| Crystal | Case | Method | Remark | Result |
|---|---|---|---|---|
| wurtzite Al0.75Sc0.25N with Zn on 8.33% of the cation sites and Si on 8.33% of the cation sites | stress-free, one quasi-random Al28Sc12Si4Zn4N48 cell | r²SCAN+rVV10 | not checked against measurements | cell parameter a 3.217 Å; lattice parameter c 5.005 Å |
| 180° wall with an (010) wall plane in the polar o-phase (Pca2_1) of Hf$_{0.911}$Si$_{0.089}$O$_2$ | with the tetragonal pattern reversed and the polar layers in register, which is locally Pbca, one random arrangement of 168 sites | r²SCAN+rVV10 | - | monodomain lattice parameter a 5.288 Å; lattice constant b (of a single domain) 4.998 Å; lattice parameter c of a single domain 5.010 Å |